With r2SCAN, we obtain for Zn_Al (site 3 of 3) in SrAl12 (No. 12) (1 of 24 replaced) an average DOS within approximately ±0.4 eV of the Fermi level of 0.387 states/eV per atom.

With r2SCAN, we obtain for Va_V^0 (site 2 of 2) in Ta3NbV2C6 (No. 99) (48-site supercell) an average DOS within approximately ±0.4 eV of the Fermi level of 0.362 states/eV per atom.

Calculations on N substituting for C in TiTaC2 (I41/amd) (1 in 16) with optB88-vdW yield an average DOS within approximately ±0.4 eV of the Fermi level of 0.293 states/eV per atom.

Calculations on Mg_Zn in Ca2Zn3Al (No. 194) (1 of 18 replaced) with HSEsol yield an average DOS within approximately ±0.4 eV of the Fermi level of 0.329 states/eV per atom.

Calculations on Zn_Ge in V6SnGe (No. 200) (1 of 4 replaced) with PBEsol yield an average DOS within approximately ±0.4 eV of the Fermi level of 1.332 states/eV per atom.

Calculations on Va_Ba^0 (next to 3 Se and 4 Te) in BaTeSe (No. 44) (36-site supercell) with HSE06 yield an average DOS within approximately ±0.4 eV of the Fermi level of 0.195 states/eV per atom.

With r2SCAN, we obtain for Au_Pt (site 1 of 2) in D0c Pt3Al (1 of 24 replaced) an average DOS within approximately ±0.4 eV of the Fermi level of 0.466 states/eV per atom.

Calculations on Va_S^0 (site 2 of 7) in NbMo3S7Se (No. 8) (24-site supercell) with HSE06+D3(BJ) yield an average DOS within approximately ±0.4 eV of the Fermi level of 0.221 states/eV per atom.

With r2SCAN, we obtain for LaCu3Ge2 (No. 194) an average DOS within approximately ±0.4 eV of the Fermi level of 0.383 states/eV per atom.

With r2SCAN+SOC, we obtain for Va_Si^0 in Ca2Pd2Si (No. 43) (30-site supercell) an average DOS within approximately ±0.4 eV of the Fermi level of 0.360 states/eV per atom.

Calculations on Va_Zn^0 (12-fold site) in Mg2Ir3Zn3 (No. 38) (24-site supercell) with PBEsol yield an average DOS within approximately ±0.4 eV of the Fermi level of 0.662 states/eV per atom.

With HSE06, we obtain for HfTa3V4C8 (No. 6) an average DOS within approximately ±0.4 eV of the Fermi level of 0.318 states/eV per atom.